{"formula": "HfZrO4", "sg": "P-4m2", "observed": "Hf0.5Zr0.5O2 (alloy): static permittivity 61 (10 nm film, 1 kHz, zero bias, oxygen-deficient (0.1 s ozone dose), mixed orthorhombic/tetragonal, small-signal capacitance)", "xc": "DFT (r2SCAN)", "static dielectric constant": 74.9}
{"formula": "Cs2UBr6 (cesium uranium bromide)", "sg": "Fm-3m, no. 225", "xc": "r²SCAN+U and HSE06", "static dielectric constant": 6.8}
{"formula": "In2F3", "sg": "C2/m", "xc": "DFT (r2SCAN)", "static dielectric constant": 22.0}
{"formula": "α-LiAlO2", "xc": "DFT (r2SCAN)", "static dielectric constant": 11.0}
{"formula": "PbSnTe2 (lead tin telluride)", "sg": "R3m, no. 160", "xc": "r²SCAN and r²SCAN+rVV10", "static dielectric constant": 39.3}
{"formula": "IO2", "sg": "P2_1/c, no. 14", "xc": "r²SCAN and r²SCAN+rVV10", "static dielectric constant": 17.1}
{"formula": "Ca3SbP", "sg": "Pnma", "xc": "r²SCAN and r²SCAN+rVV10", "static dielectric constant": 19.0}
{"formula": "Y4CuO7 (yttrium copper oxide)", "sg": "C2/m, no. 12", "xc": "r²SCAN and HSE06", "static dielectric constant": 19.5}
{"formula": "kesterite Ag2ZnSnS4", "xc": "DFT (r2SCAN)", "static dielectric constant": 9.6}
{"formula": "Sm2O2(CN2)", "sg": "P-3m1, no. 164", "xc": "DFT (r2SCAN)", "static dielectric constant": 11.0}
{"formula": "cordierite (Mg2Al4Si5O18)", "observed": "static permittivity 4.5 (cordierite, ceramic)", "xc": "DFT (r2SCAN)", "static dielectric constant": 4.7}
{"formula": "SrFeRuO6 (strontium iron ruthenium oxide)", "sg": "P312, no. 149", "xc": "r²SCAN+U and HSE06", "static dielectric constant": 18.3}
{"formula": "TlMnF4·H2O", "sg": "C2/c, no. 15", "xc": "r²SCAN+U and HSE06", "static dielectric constant": 10.7}
{"formula": "RbCeS2 (rubidium cerium sulfide)", "sg": "R-3m, no. 166", "xc": "r²SCAN+rVV10 and HSE06", "static dielectric constant": 10.7}
{"formula": "SmCuO2 (samarium copper oxide)", "sg": "R-3m, no. 166", "xc": "DFT (r2SCAN)", "static dielectric constant": 11.3}
{"formula": "Na3Gd(CO3)3", "sg": "Ama2", "xc": "r²SCAN and HSE06", "static dielectric constant": 7.2}
{"formula": "La2ScRhO6 (lanthanum scandium rhodium oxide)", "sg": "P2_1/c, no. 14", "xc": "DFT (r2SCAN)", "static dielectric constant": 23.0}
{"formula": "Ba3BP3O12", "sg": "Ibca, no. 73", "xc": "DFT (r2SCAN)", "static dielectric constant": 9.5}
{"formula": "Ca2Fe(PO4)2·4H2O", "sg": "P-1", "xc": "r²SCAN+U and HSE06", "static dielectric constant": 6.9}
{"formula": "KCd(CO3)F", "sg": "P-6c2, no. 188", "xc": "DFT (r2SCAN)", "static dielectric constant": 7.6}
{"formula": "NaZr2(PO4)3", "sg": "R-3c, no. 167", "xc": "DFT (r2SCAN)", "static dielectric constant": 9.3}
{"formula": "K2C2O4", "sg": "Pbam, no. 55", "xc": "DFT (r2SCAN)", "static dielectric constant": 5.6}
{"formula": "ordered BaZr0.5Ti0.5N2", "sg": "P4mm, no. 99", "xc": "DFT (r2SCAN)", "static dielectric constant": 29.9}
{"formula": "TiSbS3", "sg": "Pnma, no. 62", "xc": "r²SCAN+U+rVV10 and HSE06", "static dielectric constant": 23.5}